Zn3Fe2Al4O12 (C2/m) by r²SCAN+U -> electron mass (along b) 7.8 m_e
BaSr2Pt (Cmcm) by r²SCAN+rVV10 -> states at the Fermi level per eV per atom of its element (Ba 5d) 0.66, states at the Fermi level per eV per atom of its element (Sr 4d) 0.45, states at the Fermi level per eV per atom of its element (Pt 5d) 0.065
KZnPuTe3 (Cmcm) by r²SCAN+rVV10 shifted to the HSE06 gap -> refractive index at long wavelengths 2.54, electronic permittivity 6.44, refractive index at 589 nm 3.10, birefringence at long wavelengths 0.206, birefringence at 589 nm 0.961, onset of direct absorption at 1 per μm 1.95 eV
La2RhP (Amm2) by r2SCAN -> sunlight absorbed by an opaque piece 49 %, daylight through a 10 nm film 27 %, width of hyperbolic range 0.00 eV, mean interband ε2 from 800 to 2500 nm 31
BaMo(AsO4)2 (P-3) by r²SCAN+U -> bulk modulus 48 GPa
Y2Ir2Al (C2/c) by r2SCAN -> field gradient Vzz (Y) 8.02 ×10²¹ V/m², field gradient's asymmetry (Y) 0.93, field gradient Vzz (Al) -3.01 ×10²¹ V/m², field gradient's asymmetry (Al) 0.42, quadrupole coupling size (Al) 10.7 MHz, highest NQR line (Al) 3.10 MHz
MgInSi (P2_1/m) by r2SCAN -> permittivity at 633 nm (ε1) 3.1, permittivity at 633 nm (ε2) 21
Ca2AuZn3 (Fmmm) by r2SCAN -> unscreened plasma energy of free electrons 5.31 eV, least unscreened plasma energy over polarisations 5.05 eV, lowest plasmon 11.07 eV, plasmonic quality −ε1/ε2 at 633 nm 1.7, sunlight absorbed by an opaque piece 23 %, daylight through a 10 nm film 44 %